Calculated properties

1. Rb$_{3}$KH$_{2}$F$_{2}$ [I4/mmm, #139], neutral hydrogen vacancy, 32-atom cell: r2SCAN+D3(BJ)-ATM net spin moment of the cell 1 μB, largest spin moment on one atom 0.019 μB
2. WMoS$_{4}$ [P$\bar{6}$m2, #187], arsenic-for-sulfur substitution (next to 3 W), under -3% of biaxial strain in the (0001) plane, 6.25% As: PBE+D3(BJ) (remark: doubtful) net spin moment of the cell 0.250 μB, largest spin moment on one atom 0.030 μB
3. tetragonal perovskite lead titanate, antimony-for-lead substitution, 25% Sb: PBEsol (remark: doubtful) net spin moment of the cell 0.001 μB, largest spin moment on one atom 0.000 μB
4. HfZr$_{2}$TiO$_{8}$ [Pm, #6], chlorine-for-oxygen substitution (site 6 of 8), 1 in 16: PBEsol (remark: doubtful: the moment doesn't fit the electron count, so bands are partly filled on this k-mesh) net spin moment of the cell 0.786 μB, largest spin moment on one atom 0.276 μB
5. Li$_{6}$GeMoO$_{8}$ [P2, #3], fluorine-for-oxygen substitution (next to 5 Li and 1 Mo), 6.25% F: PBE net spin moment of the cell 1 μB
6. K$_{2}$SnAs$_{2}$ [C2/c, #15], bismuth-for-tin substitution, 1 in 6: PBEsol (remark: doubtful: it relaxed to a cell whose proportions differ from the given one's by over 8%) net spin moment of the cell 1.001 μB, largest spin moment on one atom 0.086 μB
7. 2H-aluminum nitride, oxygen-for-nitrogen substitution, 25% O: LDA (remark: doubtful) net spin moment of the cell 0.000 μB, largest spin moment on one atom 0.000 μB
8. Rb$_{3}$InS$_{3}$ [C2/m, #12], neutral rubidium vacancy (next to 6 S), 28-atom cell: revPBE net spin moment of the cell 0.990 μB, largest spin moment on one atom 0.165 μB
9. In$_{2}$AlGaTe$_{4}$ [P3m1, #156], germanium-for-aluminum substitution, 1 in 4: r2SCAN+D3(BJ) (remark: doubtful: the moment doesn't fit the electron count, so bands are partly filled on this k-mesh) net spin moment of the cell 0.557 μB, largest spin moment on one atom 0.100 μB
10. InGa$_{3}$Se$_{4}$ [P3m1, #156], neutral indium vacancy, under -1% of biaxial strain in the (0001) plane, 32-atom cell: PBE+D3(BJ) (remark: doubtful: the moment doesn't fit the electron count, so bands are partly filled on this k-mesh) net spin moment of the cell 0.778 μB, largest spin moment on one atom 0.163 μB
11. WMoO6 [Pm], Nb substituting for W, 1 in 4: LDA+U (remark: doubtful) net spin moment of the cell 0.320 μB, largest spin moment on one atom 0.032 μB
12. SnSiO$_{4}$ [Pc, #7], nitrogen-for-oxygen substitution (site 3 of 4), 6.25% N: PBEsol net spin moment of the cell 1 μB, largest spin moment on one atom 0.568 μB